Computed values

The reaction Ga-O-H* + LaCp3 → Ga-O-La(C5H5)2* + CpH (next cycle's ligand exchange; following O-H* + GaMe3 → O-GaMe2* + CH4 and then O-GaMe2* + H2O → O-GaMe(OH)* + CH4 and then O-GaMe(OH)* + H2O → O-Ga(OH)2* + CH4; the grafted Ga is bonded to one O and one OH of the surface) on hydroxylated α-cristobalite SiO2(101) (single silanols, 4.9 OH/nm²) (1.63 nm² cell) was studied in r²SCAN+rVV10 (remark: the reference surface relaxed to a lower form; the starting fragment isn't quite the equation's), where its vacuum-referenced highest occupied level of the unreacted slab equals -7.75 eV, its E_LUMO − E_vac of the slab before reaction equals -1.67 eV and its change in outward electric dipole moment per cell on forming the activated complex from the unreacted surface equals 0.11 e Å.